Calculated properties

Crystal; System; Method; Remark; ⁶⁷Zn NMR quadrupolar coupling parameter C_Q [MHz]
amorphous InGaZnO4 (cooled at 270 K/ps); "Zn atom (bonded to 4 O; 3.87 Å from the defect) at an O vacancy (charge 0; the missing O was bonded to 1 In and 2 Zn; nearest metals Zn at 1.7 Å, Zn at 1.7 Å, In at 2.5 Å, Ga at 3.6 Å and Zn at 3.6 Å)"; LAK on r2SCAN geometries; "such values missed their lab check; a learned potential made the glass"; 28.8